When the elementary step cyclo[C(CHC)CCCHCHCH]* + O* -> cyclo[C(CC)CCCHCHCH]* + OH* on the Mo(321) surface is calculated with harmonic transition-state theory on RPBE//rev-vdW-DF2, the log₁₀(k_1/s⁻¹), forward step, per site with θ = 1 for each adsorbed reactant, T = 200 °C is -4.5, the log₁₀(k_1/s⁻¹), forward step, per site with θ = 1 for each adsorbed reactant, T = 300 °C is -1.3, the log₁₀(k_1/s⁻¹), forward step, per site with θ = 1 for each adsorbed reactant, T = 400 °C is 0.8 and the log10 of the reverse rate coefficient in s⁻¹ per surface site at 300 °C, for unit coverages of the reacting species is 2.6. We ran harmonic transition-state theory on r2SCAN+rVV10//rev-vdW-DF2 on the reaction CH2C(C)C(C)CHCHCC* → CH2C(C)C(C)CHCHC* + C* on Ru(0001) (remark: the same calculation in rev-vdW-DF2 missed its lab check on barriers) and found that its log10 of the forward rate constant in s⁻¹ at 200 °C is 2.4, its log10 of the forward rate constant in s⁻¹ at 300 °C is 4.2, its log10 of the forward rate constant in s⁻¹ at 400 °C is 5.4 and its log10 of the reverse rate coefficient in s⁻¹ per surface site at 300 °C, for unit coverages of the reacting species is -2.1. We ran harmonic transition-state theory on r2SCAN+rVV10//rev-vdW-DF2 on *Rh(CH2CHCH2)2 + *H → *Rh(CH2CHCH2) + *CH3CHCH2 on Rh(211) (remark: the same calculation in rev-vdW-DF2 missed its lab check on barriers; the saddle is only one stage's, and another may be higher; DFT didn't follow the whole path; an earlier saddle may be higher; the slab's lower magnetic state isn't used) and found that its log₁₀(k_1/s⁻¹), forward step, per site with θ = 1 for each adsorbed reactant, T = 200 °C is 4.4, its log₁₀(k_1/s⁻¹), forward step, per site with θ = 1 for each adsorbed reactant, T = 300 °C is 6.0, its log₁₀(k_1/s⁻¹), forward step, per site with θ = 1 for each adsorbed reactant, T = 400 °C is 7.1 and its log10 of the reverse rate coefficient in s⁻¹ per surface site at 300 °C, for unit coverages of the reacting species is 5.9. When the elementary step CHCHCHCHC* + * → CHCHCHC* + CH* on Ir(111) is calculated with harmonic transition-state theory on rev-vdW-DF2 (remark: this method missed its lab check on barriers), the log10 of the forward rate constant in s⁻¹ at 200 °C is 2.0, the log10 of the forward rate constant in s⁻¹ at 300 °C is 4.0, the log10 of the forward rate constant in s⁻¹ at 400 °C is 5.5 and the log10 of the reverse rate coefficient in s⁻¹ per surface site at 300 °C, for unit coverages of the reacting species is 2.7.